Simulation summary

Formula & System & Method & Remark & Result \\
\hline
HCl* dissociation to Cl* + H* on Cl-precovered (11.4 nm⁻²) Al-terminated Al3Ti(110) & simulation cell of 1.4 nm² in the surface plane & harmonic transition-state theory on optB88-vdW//rev-vdW-DF2 & the same calculation in rev-vdW-DF2 missed its lab check on clean surfaces' barriers; the layer has a lower arrangement that the search missed; the surface itself rearranges; counts from the reactant's rearranged layer; the top may be too high, as its layer is in a higher form than the reactant's; may include a further rebuilding of the surface & common logarithm of the reaction probability per surface collision from the gas phase at 300 °C, layer blocking not included -4.8 \\
fragmentation of surface-bound Ni(cyclo[CCHCHCHCH]) into Ni and cyclo[CCHCHCHCH] adsorbates on aluminum-terminated Ni2Al3(10-11) & - & harmonic transition-state theory on rev-vdW-DF2 & this method missed its lab check on barriers; the saddle is mainly another motion than the bond's breaking & log10 of the rate constant of the forward reaction in s⁻¹ at 200 °C -1.6; log10 of the rate constant of the forward reaction in s⁻¹ at 300 °C 1.0; log10 of the rate constant of the forward reaction in s⁻¹ at 400 °C 2.9; log10 k_b (s⁻¹ per site, unit coverages) at 300 °C 4.5 \\